At the HSE06 level, tetragonal HfOS (space group P4/nmm) shows a calculated least direct gap of 1.96 eV. According to HSE06, Ba4Sr3O2(O2)5 (space group I4/mmm) has a formation energy of -2.00 eV per atom. At the r2SCAN+rVV10 level, monoclinic AlGa3Cu4Te8 (space group C2) shows a bulk modulus of 58 GPa. According to r²SCAN, Rb4InHfZr2SbO12 (space group P3m1) has a density of 6.22 g/cm³ and an energy above competing phases of 10 meV/atom. According to r²SCAN, the (001) surface of Li3In17N18 (space group Pm) has a surface energy of 0.76 J/m². According to r²SCAN, tetragonal HgCa12O13 (space group I4/m) has a density of 4.11 g/cm³, an energy above competing phases of 20 meV/atom and a cohesive energy of 5.40 eV/atom. According to r²SCAN, triclinic Al7Ga8ScMnMg7O32 (space group P1) has a formation energy of -2.80 eV per atom. According to r²SCAN, the (110) surface of cubic Os2TaHf3N (space group Fd-3m) has a surface energy of 2.77 J/m². At the r²SCAN level, Co9Se6S2 (space group Fm-3m) shows a volume of 15.6 Å³ per atom. According to a hydrogen-like model (on r2SCAN+rVV10's band mass), the arsenic vacancy (V_As) in tetragonal CdAs2 (space group I4_122) (remark: a hydrogen-like estimate) has a distance of the As vacancy's deepest level from a band edge, by DD-RSH-CAM of 0.01 eV and a defect's donor level by DD-RSH-CAM, below the conduction-band bottom of 0.01 eV. According to r2SCAN+rVV10, Ca3Mg3Te2O12 (space group Ia-3d) has a formation energy of -2.54 eV per atom. According to r2SCAN+U (on a learned potential's structures, which DFT didn't relax again where its forces were small, with any size correction from that potential's own relaxations), Ba4Co3IO12 (space group Im-3) (ion: O, by: vacancy, directions: 3) has a migration barrier for O by vacancies in all three directions of 0.31 eV. According to r2SCAN+rVV10, monoclinic KSb (space group P2_1/c) has a net magnetic moment of 0.00 μB per atom. At the HSE06 level, monoclinic WSr3O6 (space group P2_1/c) shows a volume of 14.7 Å³ per atom. According to r²SCAN, triclinic GaCd4MgLi7Ge3O16 (space group P1) has a volume of 11.8 Å³ per atom. According to HSE06+TS (on r2SCAN+D4's structures), triclinic H2BPO5 (space group P1) (scheme: MBD, parts: layers) has an exfoliation energy in HSE06+TS of 50.0 meV/Å². Experiment gives SnZnAs2 (I-42d) a formation enthalpy of -58.6 kJ/mol. At the r²SCAN level, chalcopyrite SnZnAs2 shows a formation energy of -0.26 eV per atom. According to r2SCAN+rVV10, trigonal Hf9Be8Te8 (space group P-3m1) has a formation energy of -0.54 eV per atom. According to r²SCAN, the (112) surface of tetragonal SnPbRu4Zr2 (space group P4/mmm) has a surface energy of 1.93 J/m². According to r2SCAN+U+rVV10, Cu4GeO6 (space group C2) has a barrier to sliding of 2.88 meV/Å² and a barrier to sliding, at the harder gap if there are two of 2.88 meV/Å². According to r²SCAN, triclinic Ti2Cu2O5 (space group P-1) has a shear modulus of 22 GPa and a Young's modulus of 58 GPa. At the r²SCAN level, rhombohedral Au3PtTa2Ti4C4 (space group R-3m) shows a density of 12.14 g/cm³, an energy above competing phases of 42 meV/atom, a cohesive energy of 6.54 eV/atom and a states at Fermi level of 0.42 per eV per atom. According to derived from HSE06, and from the study of doping limits (r2SCAN+rVV10, against HSE06's band edges), monoclinic ZnHg2Se3 (space group Cc) has a span between the two doping limits of 1.34 eV. According to r2SCAN+U, monoclinic CuH2S2O8 (space group P2_1/c) has a formation energy of -1.29 eV per atom. At the r²SCAN level, tetragonal Ni6Mg5Ho8 (space group P4/mbm) shows a shear modulus of 24 GPa and a Young's modulus of 62 GPa. At the r²SCAN level, the (001) surface of Cu2NiAl (space group Pmma) (no spin) shows a surface energy of 1.63 J/m². At the r²SCAN level, tetragonal MoAu2O4 (space group P4/nbm) shows a net magnetic moment of 0.00 μB per atom. According to r2SCAN+rVV10, Mg15OsBr6Cl26 (space group C2/m) has a volume of 22.6 Å³ per atom. At the the study of a defect in HSE06 (with r2SCAN+rVV10's lattice and size correction) level, sulfur replacing arsenic (S_As) in tetragonal ordered Ga0.2Al0.8As (space group I-4) shows a S's donor level below the conduction-band bottom, by HSE06 of 0.09 eV, a defect's acceptor level by HSE06, above the valence-band top of 1.98 eV and a defect's deepest level by HSE06, from the nearer band edge of 0.09 eV. According to r²SCAN, D019 Ir3W has a shear modulus of 209 GPa and a Young's modulus of 531 GPa. According to r²SCAN, hexagonal AlLiSi2C3 (space group P6_3/mmc) has a binding energy of a hydrogen-like donor of 16.6 meV, an orbital radius of a hydrogen-like donor of 22.1 Å and a static permittivity that screens a point charge of 19.3. At the r²SCAN level, monoclinic Na6CrO8 (space group P2_1/c) shows a volume of 13.3 Å³ per atom.